Compound & Space group & Case & Theory & Remark & Result \\
\hline
PbTe & Fm-3m, #225 & shear displacement of 1/2[1-10] across the (111) slip plane & LDA on r2SCAN geometries & not checked against measurements; the crystal is soft or unstable, so it depends on the cell's height & unstable SFE with both in-plane and out-of-plane relaxation 355 mJ/m² \\
dissociative electron attachment to gas-phase HfCl2(OH)2 producing HfCl2(OH)⁻ and OH & - & - & ωB97M-V//ωB97X-D3(BJ) & not checked against measurements & thermochemical threshold at 0 K 4.70 eV \\
gas-phase dissociative ionization e⁻ + GeH2(NHMe2) → GeH(NHMe2)⁺ + H + 2 e⁻ & - & - & PBE0-D3(BJ)//ωB97X-D3(BJ) & not checked against measurements & thermochemical threshold at 0 K 9.02 eV \\
amorphous In-Ga-Zn-O (In:Ga:Zn = 3:1:2) & - & O atom (bonded to 2 Ga and 2 Zn; 3.09 Å from the defect) at an O vacancy holding one H (charge +1; as H on metal; the missing O was bonded to 2 In and 1 Ga; nearest metals In at 2.0 Å, In at 2.4 Å, Ga at 2.4 Å, Ga at 3.2 Å and Zn at 3.5 Å) & LAK on r2SCAN geometries & such values missed their lab check; a learned potential made the glass & C_Q (e²qQ/h) of ¹⁷O -3.01 MHz \\
W & Im-3m, #229 & lead on the tungsten sublattice at the γus configuration for (110) slip by 1/2[1-11] & RPBE on r2SCAN geometries & not checked against measurements & segregation energy at the site closest to the fault plane (negative = bound) -1.192 eV \\
polar orthorhombic (Pca21) Hf0.5Zr0.5O2 with Er on 6.25% of the cation sites and compensating vacancies on 1.56% of the O sites & - & stress-free, one quasi-random Hf15Zr15Er2O63 cell, single domain, axis 1 the long one and 3 along the polarization as counted from fluorite & r²SCAN & not checked against measurements & e33 piezoelectric coefficient -1.23 C/m2; e31 piezoelectric coefficient -1.52 C/m2; e32 piezoelectric coefficient -1.54 C/m2; e15 piezoelectric coefficient -0.24 C/m2; e24 piezoelectric coefficient 0.65 C/m2 \\
bare Ni(111) & - & ordered monolayer of the thiol C2H6S (R-SH → RS* + ½ H2, R = ethyl) & BEEF-vdW on rev-vdW-DF2 geometries & not checked against measurements; a small difference, which magnifies errors & reaction energy per additional molecule as coverage goes from 3.85 to 4.81 nm⁻² (negative if favourable) -1.1 eV; reaction energy per additional molecule as coverage goes from 4.81 to 5.50 nm⁻² (negative if favourable) -1.7 eV \\
O vacancy in a sandwich of amorphous HfO2 between TaN(001) electrodes & - & 7.2 Å from the electrode's outer plane at interface 2, in the amorphous HfO2, at a site bonded to 3 Hf, 8.0×10¹³ per cm² & HSE06 & one site in one model & defect charge q for the Fermi level at that of the electrode 0.00 e; electrons donated by the defect to the electrode (Bader) -0.01; shortest Hf–Hf interatomic distance across the vacancy 3.20 Å \\
O vacancy plus added NH near the interface between amorphous Al2O3 and the amorphous InGaZnO4 beneath it & - & 5.1 Å into the amorphous Al2O3 from interface 1 & HISS & one site in one model; a nearby site is lower; a lower state of another sort isn't counted; a lower structure may be missing; not checked against measurements & energy of the passivating reaction with atom exchange against N2 and H2 molecules (negative when exothermic), Fermi level mid-gap in amorphous InGaZnO4 0.92 eV; passivation energy, NH3 in and H2 out, exothermic < 0, Fermi level at amorphous InGaZnO4 mid-gap 2.15 eV \\
reaction 11/2 AlH3(N(CH3)3)(g) + TaF5(g) → Al3Ta(s) + 5/2 AlHF2(g) + 11/2 N(CH3)3(g) + 7 H2(g) & - & - & ωB97M-V with measured sublimation enthalpies and rev-vdW-DF2's formation energy of the solid & this method missed its lab check & reaction enthalpy at 298 K -1.13 eV \\
phosphorus-doped SiGe (F-43m) with a dopant concentration of 3.7×10²⁰ atoms/cm³ (1.56% of the germanium replaced) & - & ordered alloy, periodic array of neutral dopants, at the undoped r2SCAN lattice, no spin-orbit coupling & LAK on r2SCAN geometries & the same calculation in HSE06 missed its lab check & EF − EV 1.225 eV; optical m* for n-type carriers 0.353 m0; intraband plasma frequency 1.20 eV \\
(101) surface of α-cristobalite SiO2 with 4.9 Q³ silanols/nm² & - & band of the bend of OH bonded to Hf and Si (mixed with the wag of NH2 bonded to Hf and N; 2 modes per cell) at the reacting site after the step O-HfCl3* + N2H4 → O-HfCl2(NHNH2)* + HCl (earlier: HfCl4 binds at O-H and loses Cl as HCl), 1.6 nm² cell & r2SCAN+rVV10 & not checked against measurements; the product may have lower forms & IR intensity per cell from the dynamic dipole normal to the surface 390 km/mol \\
amorphous Si3N4 with 4.3 F and 4.3 NH per nm² & - & etch step (*N)2SiF2 + HF(g) + H2O(g) → (*N)SiF3 + *NH + H2O(g) (HF breaking the Si-N back bond, with H2O as the proton's relay; once the site has reacted with 1 HF), at the Si that starts bonded to F at 1.58, F at 1.58, N at 1.72 and N at 1.74 Å, whose 1.72 Å bond breaks, 1.16 nm² cell & RPBE//r2SCAN+rVV10 & not checked against measurements; its edge-sharing tetrahedra may be unusually reactive; one patch of a glass that a learned potential made; one site of one small amorphous model; the surface is metastable, as it has a lower form & reaction energy from separated reactants to separated products -0.69 eV; relative energy of the adsorbed product state (separated reactants = 0) -0.84 eV \\
gas-phase EI fragmentation CuFCl + e⁻ → [CuF]⁺ + Cl + 2e⁻ & - & - & CCSD(T)//ωB97X-D3(BJ) & not checked against measurements & thermochemical threshold at 0 K 13.38 eV \\
the gas-phase reaction AlEt2Cl + HF → AlEt2F + HCl & - & - & CCSD(T)//PBE0-D3(BJ) & not checked against measurements; the saddle lies below the separated products; the reactants first form a complex; the barrier from the reactants' complex may be much higher & apparent enthalpy barrier of the single step at 298 K, relative to infinitely separated reactants -33.5 kJ mol⁻¹ \\
Co & P63/mmc & cleavage through a sheet of Ag on Co sites in the (0001) plane, 4.78 Ag per nm² or 1 per 4 primitive cells of the plane, neutral cell, cut between atomic planes 1.98 Å apart & PBEsol & - & decohesion stress at 2.2 Å opening without atomic relaxation 5.19 GPa \\